Q: What does HSE06 ΔSCF on r²SCAN geometries give for the nearest metal to an H on metal at an O vacancy holding one H (charge -1; with two electrons trapped on metals) in amorphous InGaZnO_x (In/Ga/Zn molar ratio 2/1/2) (remark: not checked against measurements; a learned potential made the glass; most sites may ionize in a larger cell; some sites include a lasting rearrangement of the glass; most sites are probably less stable than at charge +1)?
A: The dispersion (1 s.d.) of gallium 2p core-level shifts among the 7 such sites occupied by gallium is 0.22 eV.

Task: estimate the HSE06 ΔSCF on r²SCAN geometries result for the nearest metal to an H on metal at interstitial H (charge -1) in amorphous In-Ga-Zn oxide (In:Ga:Zn = 1:2:1) (remark: not checked against measurements; a learned potential made the glass; most sites include a lasting rearrangement of the glass; most sites probably have a lower form).
Answer: dispersion (1 s.d.) of gallium 2p core-level shifts among the 15 such sites occupied by gallium 0.33 eV and dispersion (1 s.d.) of zinc 2p core-level shifts among the 12 such sites occupied by zinc 0.27 eV

Q: What does r²SCAN ΔSCF give for the nearest metal to an H on metal at an O vacancy holding one H (charge -1; with two electrons trapped on metals) in amorphous InGaZnO_x (In/Ga/Zn molar ratio 3/1/1) (remark: not checked against measurements; a learned potential made the glass; most sites may ionize in a larger cell; some sites include a lasting rearrangement of the glass; most sites are probably less stable than at charge +1)?
A: The dispersion (1 s.d.) of gallium 2p core-level shifts among the 5 such sites occupied by gallium is 0.26 eV and the dispersion (1 s.d.) of indium 3d core-level shifts among the 11 such sites occupied by indium is 0.19 eV.

Task: estimate the HSE06 ΔSCF on r²SCAN geometries result for the nearest metal to an H on metal at an O vacancy holding one H (charge +1) in amorphous InGaZnO_x (In/Ga/Zn molar ratio 2/1/3) (remark: not checked against measurements; a learned potential made the glass).
Answer: dispersion (1 s.d.) of gallium 2p core-level shifts among the 4 such sites occupied by gallium 0.13 eV

Q: What does HSE06 ΔSCF on r²SCAN geometries give for the metal atom (of those within 4 Å) whose 1s level changes most at interstitial H (charge +1) in amorphous gallium zinc oxide with an atomic Ga:Zn ratio of 1:1 (remark: not checked against measurements; a learned potential made the glass; some sites include a lasting rearrangement of the glass)?
A: The dispersion (1 s.d.) of gallium 2p core-level shifts among the 18 such sites occupied by gallium is 0.31 eV and the dispersion (1 s.d.) of zinc 2p core-level shifts among the 14 such sites occupied by zinc is 0.40 eV.

Task: estimate the r²SCAN ΔSCF result for the metal atom (of those within 4 Å) whose 1s level changes most at interstitial H (charge +1) in amorphous In-Ga-Zn oxide (In:Ga:Zn = 4:1:1) (remark: not checked against measurements; a learned potential made the glass; some sites aren't minima in HSE06; some sites include a lasting rearrangement of the glass).
Answer: dispersion (1 s.d.) of gallium 2p core-level shifts among the 4 such sites occupied by gallium 0.48 eV and dispersion (1 s.d.) of indium 3d core-level shifts among the 22 such sites occupied by indium 0.27 eV